When the third intermediate in the aqueous cleavage of the Ge-O bond of Ge(OH)F2-OGe(OH)3 (a cluster model of GeO2) by HF2⁻ (3 further explicit waters, etchant at 1 mol/L, associative path; at this point: adduct) is calculated with ωB97M-V/SMD//B3LYP-D4, the bond order (Wiberg) of the Ge–O linkage to the departing fragment is 0.39, the intrinsic atomic orbital partial charge on the central germanium atom is 1.84 e and the IAO atomic charge on the departing O atom is -0.79 e.